Computed values

r²SCAN+rVV10 gives FrPt2Se3 (R-3m) a mean Bader charge (Fr) of 0.81 e, a mean Bader charge (Pt) of 0.01 e and a mean Bader charge (Se) of -0.27 e.
r²SCAN+rVV10 predicts that C6H5BKN3 (P-1) has a mean Bader charge (K) of 0.89 e, a mean Bader charge (B) of 2.04 e, a mean Bader charge (C) of 0.18 e, a mean Bader charge (N) of -1.39 e and a mean Bader charge (H) of 0.03 e.
r2SCAN gives Rh5Ga4Al (P4/mmm) a mean Bader charge (Rh) of -0.95 e, a mean Bader charge (Ga) of 0.66 e and a mean Bader charge (Al) of 2.09 e.
r²SCAN+rVV10 gives Ba2PdGa (R3m) a mean Bader charge (Ba) of 0.82 e, a mean Bader charge (Pd) of -1.17 e and a mean Bader charge (Ga) of -0.48 e.
r2SCAN predicts that CaZnAs2 (P4/nmm) has a mean Bader charge (Ca) of 1.43 e, a mean Bader charge (Zn) of 0.48 e and a mean Bader charge (As) of -0.95 e.
r2SCAN gives TaCuAu4 (P4/mmm) a mean Bader charge (Ta) of 1.23 e, a mean Bader charge (Cu) of 0.39 e and a mean Bader charge (Au) of -0.40 e.
r2SCAN predicts that NbCoAl (Amm2) has a mean Bader charge (Nb) of 0.69 e, a mean Bader charge (Co) of -1.75 e and a mean Bader charge (Al) of 1.06 e.
r2SCAN predicts that Ce2MgSi2 (P4/mbm) has a mean Bader charge (Ce) of 1.23 e, a mean Bader charge (Mg) of 0.90 e and a mean Bader charge (Si) of -1.69 e.
r2SCAN predicts that MoMn2 (P6_3/mmc) has a mean Bader charge (Mo) of 0.13 e and a mean Bader charge (Mn) of -0.07 e.
r2SCAN predicts that CrN (Pmmn) has a mean Bader charge (Cr) of 1.45 e and a mean Bader charge (N) of -1.45 e.
r²SCAN+rVV10 gives AsP (P-3m1) a mean Bader charge (As) of 0.16 e and a mean Bader charge (P) of -0.16 e.
r2SCAN predicts that Sc4Pd3Ga (R-3m) has a mean Bader charge (Sc) of 1.57 e, a mean Bader charge (Pd) of -1.67 e and a mean Bader charge (Ga) of -1.25 e.
r2SCAN predicts that Y4Si2O7S3 (I41/amd) has a mean Bader charge (Y) of 2.20 e, a mean Bader charge (Si) of 3.31 e, a mean Bader charge (O) of -1.62 e and a mean Bader charge (S) of -1.36 e.
r2SCAN predicts that Ti4CoSn (P4/mcc) has a mean Bader charge (Ti) of 0.88 e, a mean Bader charge (Co) of -2.13 e and a mean Bader charge (Sn) of -1.38 e.
r2SCAN predicts that V2Zn (Fmmm) has a mean Bader charge (V) of 0.27 e and a mean Bader charge (Zn) of -0.55 e.
r2SCAN predicts that La4AgAuN (Cmcm) has a mean Bader charge (La) of 1.38 e, a mean Bader charge (Ag) of -1.71 e, a mean Bader charge (Au) of -1.98 e and a mean Bader charge (N) of -1.82 e.
r²SCAN+rVV10 predicts that MgCd3Te4 (I-42m) has a mean Bader charge (Mg) of 1.60 e, a mean Bader charge (Cd) of 0.61 e and a mean Bader charge (Te) of -0.86 e.
r2SCAN predicts that YAg(SeO4)2 (R-3) has a mean Bader charge (Ag) of 0.78 e, a mean Bader charge (Y) of 2.37 e, a mean Bader charge (Se) of 2.99 e and a mean Bader charge (O) of -1.14 e.
r2SCAN predicts that PdTe (Fm-3m) has a mean Bader charge (Pd) of -0.10 e and a mean Bader charge (Te) of 0.10 e.
r2SCAN gives Zr4Cu2S (C2/m) a mean Bader charge (Zr) of 1.24 e, a mean Bader charge (Cu) of -1.58 e and a mean Bader charge (S) of -1.80 e.
r²SCAN+rVV10 predicts that TlOH (P2_1) has a mean Bader charge (Tl) of 0.66 e, a mean Bader charge (O) of -1.19 e and a mean Bader charge (H) of 0.53 e.
r2SCAN predicts that Hf2TaAg (P4/mmm) has a mean Bader charge (Hf) of 0.92 e, a mean Bader charge (Ta) of -0.73 e and a mean Bader charge (Ag) of -1.11 e.
r2SCAN predicts that NiCoAs2S2 (P21) has a mean Bader charge (Ni) of 0.42 e, a mean Bader charge (Co) of 0.44 e, a mean Bader charge (As) of 0.22 e and a mean Bader charge (S) of -0.65 e.
r2SCAN predicts that Sc3CuN (Imma) has a mean Bader charge (Sc) of 1.51 e, a mean Bader charge (Cu) of -2.48 e and a mean Bader charge (N) of -2.03 e.